Computed values

At the LDA+SOC level, MgCeSn (I4/mmm) (+3% biaxial strain in the (100) plane) shows a magnetic moment of 0.28 μ_B/atom.
At the PBEsol level, InB3As4 (R3m) (at 10 GPa) shows a cell volume per atom of 15.0 Å^3/atom.
At the r²SCAN level, trigonal Ti3Sc2N4 (P-3m1) shows a formation enthalpy of -1.87 eV atom⁻¹.
According to PBEsol, tetragonal BeO (P4_2/mnm) (remark: without LO-TO splitting) has a highest Γ-point phonon frequency of 967 cm-1. As measured, BeO (bromellite, P63mc) has a highest zone-centre phonon of 1097 cm⁻¹ (Raman).